Calculated properties

- beta-Si3N4 (0001) (clean surface), surface N atom (bonded to 2 Si, and to C of the adsorbate; 0.3 Å below the adsorbate-free surface's top heavy atom; one of 2 alike) beside intact adsorbed aniline, at a coverage of 0.67/nm²: r2SCAN ΔSCF on r2SCAN+rVV10 geometries (remark: its lab check passed, but had no case like this; the surface is metastable, as it has a lower form) N 1s XPS binding energy referred to the vacuum level of the surface before adsorption and calibrated to a single measured peak 402.95 eV, binding energy offset of the nitrogen 1s photoemission peak from the substrate's own peak 0.32 eV, ΔBE_initial(N 1s) vs. substrate peak 0.11 eV, final-state contribution to the N 1s core-level shift relative to the substrate peak 0.21 eV
- a-InGaZnO4, O atom (bonded to 1 In, 1 Ga and 1 Zn; 3.88 Å from the defect) at an O vacancy (charge 0; the missing O was bonded to 1 Ga and 3 Zn; nearest metals Ga at 1.5 Å, Zn at 1.5 Å, Zn at 2.6 Å, Zn at 2.7 Å and Ga at 3.6 Å): DFT (r2SCAN) (remark: such values missed their lab check; a learned potential made the glass) ¹⁷O quadrupole coupling constant (C_Q) 5.26 MHz, ηQ 0.26
- aqueous complexation reaction [Pt(H2O)4]2+ + NH2OH = [Pt(NH2OH)(H2O)3]2+ + H2O, ligand, in any protonation state: hydroxylamine: PBE0-D3(BJ)/SMD//B3LYP-D4 with no outer waters (remark: the same calculation in ωB97M-V/SMD missed its lab check; the method's mean absolute error on like measurements is 8.8 log units) log10 K_assoc at T = 25 °C 15.1
- bare Ru(0001) surface, reaction Cl* + SiMe3* → SiMe3Cl (ligand's removal by a reducing agent's fragment; following SiMe3Cl → SiMe3* + Cl*; the grafted Si is bonded to three Ru of the surface), surface cell area 1.01 nm²: transition-state theory on rev-vdW-DF2//r2SCAN+rVV10 (remark: not checked against measurements; a higher saddle may lie on the way; a lower path may exist; the products lie above the transition state) decadic logarithm of the kinetic constant for passing over the barrier, k in s⁻¹, at 100 °C -10.8, decadic logarithm of the kinetic constant for passing over the barrier, k in s⁻¹, at 200 °C -5.4, decadic logarithm of the kinetic constant for passing over the barrier, k in s⁻¹, at 300 °C -1.9, decadic logarithm of the kinetic constant for passing over the barrier, k in s⁻¹, at 400 °C 0.5